[r2SCAN] rhombohedral lanthanum aluminate (space group R3̄c, No. 167), Y_Al: nearest-neighbour Y–O distance, charge state +1 = 2.10 Å, distance of the Y atom from the lattice site, charge +1 = 0.04 Å, nearest-neighbour Y–O distance, charge state 0 = 2.11 Å, distance of the Y atom from the lattice site, charge 0 = 0.00 Å